Computed values

formula; case; method; remark; result
tetragonal (P42/nmc) Hf0.5Zr0.5O2 with Y on 18.8% of the cation sites and compensating vacancies on 4.69% of the O sites; stress-free, one quasi-random Hf13Zr13Y6O61 cell; HSE06 on r2SCAN+rVV10 geometries; "the same calculation in r2SCAN+rVV10 missed its lab check; the polar phase is strongly distorted; a more distorted form of the stress-free polar phase is lower; the tetragonal cell is distorted, and is tetragonal only on average; nearer to cubic than to tetragonal"; energy relative to the polar Pca21 phase -69.5 meV per formula unit
Mo_5 cluster on monolayer WSe2; putative global minimum, unreacted with the surface; rev-vdW-DF2; the same calculation in r2SCAN+rVV10 missed its lab check; "binding energy per atom against isolated adatoms (positive if bound) 2.99 eV; energy per atom relative to the bulk metal 2.92 eV; binding energy per atom against free atoms (positive if bound) 3.84 eV"
a Zn vacancy with added 2 H near the interface of amorphous HfO2 on amorphous InGaZn4O7; 2.2 Å into the amorphous InGaZn4O7 from interface 1; DFT (r2SCAN); "one site in one model; the defect moves or rebonds away from this site; includes a wider rearrangement of the stack; the passivant doesn't stay bonded at the defect; not checked against measurements"; binding energy (positive if bound) relative to 2 free H atoms (Fermi level at the VBM of amorphous InGaZn4O7) 9.97 eV
Ru(0001) (clean surface); "tetrakis(tert-butoxo)hafnium adsorbed on a full inhibitor layer of pyridine (bound by pyridine → pyridine*; 2.5 per nm²), 1.57 nm² of surface per supercell"; transition-state theory on optB88-vdW//r2SCAN+rVV10; "not checked against measurements; with estimated vibrations"; "Arrhenius activation energy of molecular desorption (250 °C) 1.29 eV; log10 of the rate constant of molecular desorption in s⁻¹ (150 °C) 5.5; log10 of the rate constant of molecular desorption in s⁻¹ (250 °C) 8.4; log10 of the rate constant of molecular desorption in s⁻¹ (350 °C) 10.4"